Crystal; System; Method; Remark; Result
pristine Ta(110); ordered monolayer of the thiol C12H23F3S (R-SH → RS* + ½ H2, R = 12,12,12-trifluorododecyl), areal density 4.35 nm⁻², 1-molecule supercell; rev-vdW-DF2; "this kind of calculation missed its lab check; such tilts were far too large"; angle between the chain axis and the surface normal 37 degrees
MgO; Na–B complex (NaMg–BMg), +1 charge state, S = 1/2, symmetry close to C1; PBEsol on HSE06 geometries; -; "integrated spin density summed over all B sites 0.00 electrons; integrated spin density summed over all Mg sites -0.01 electrons; integrated spin density summed over all Na sites 0.00 electrons; integrated spin density summed over all O sites 1.01 electrons"
elementary step SiH₂Cl₂* → SiH₂Cl* + Cl* on the Si-precovered (15.8 per nm²) Si-terminated PtSi(011) surface, axes b < a < c; slab cell with a surface area of 1.58 nm²; optB88-vdW//rev-vdW-DF2; "not checked against measurements; the surface itself rearranges; the layer rearranges into a lower form than its reference; the search may have missed a lower arrangement of the layer"; ΔEr (each adsorbed species calculated separately) -1.44 eV
a shorted capacitor of wurtzite Al0.67Sc0.33N (0001) between Ti-ended TiN(111) electrodes; 8 cation planes thick, ordered alloy with zigzag chains of the rarer cation, rock-salt TiN strained to fit the film, single domain, with 1/3 F added for each outermost cation at its top interface; r2SCAN+rVV10; "not checked against measurements; the electrode is strained by up to 5.6%; an interface reacted"; "excess energy of the P↑ state over the P↓ state -0.48 J m-2; top-electrode voltage needed to cancel the built-in energy bias between the two polarities, to first order 0.21 V"
unsupported (010) nanosheet comprising 4 cationic layers of orthorhombic Pca21-HfO₂; top and bottom surfaces each losing 2 O per 26 Å² cell and gaining 2 F per O lost, polar direction c; r2SCAN+rVV10; "not checked against measurements; the bare film is only metastable; it may have no barrier to the lower form; only metastable"; "oxygen-to-fluorine substitution energy of the bare film per O replaced by 2 F (reactant HF, byproduct H₂O, negative if favorable) -2.665 eV; ionisation potential shift relative to the clean slab (measured from the bulk valence band maximum, averaged over the two faces) 1.02 eV"
β-Si3N4(10-10) with 4.5 NH2 and 4.5 NH per nm²; band of the Si-N stretch of NH2 bonded to Si (2 modes per cell) at the reacting site before the step N-H* + SiMe3(NMe2) → N-SiMe3* + HNMe2, 1.3 nm² cell; rev-vdW-DF2; such values missed their lab check in r2SCAN+rVV10; intensity-weighted centroid of the harmonic frequencies 816 cm^-1
AlCl₄ adsorbed on Al/Cu-terminated η2-CuAl(001) (axes b < c < a); -; optB88-vdW//rev-vdW-DF2; "the same calculation in rev-vdW-DF2 missed its lab check; some starts fell apart, so it may be short-lived"; formation energy (reference species: Al(s), HCl(g), H₂(g)) -7.13 eV
surface reaction H₂(a) → 2 H(a) on rhodium (211) precovered with 2.2 MeCp per square nanometre; slab cell with a surface area of 1.78 nm²; harmonic transition-state theory on RPBE//rev-vdW-DF2; no saddle, as the path falls straight to the products; common logarithm of the rate constant of the back reaction in s⁻¹ per site, at 300 °C and unit coverages 7.6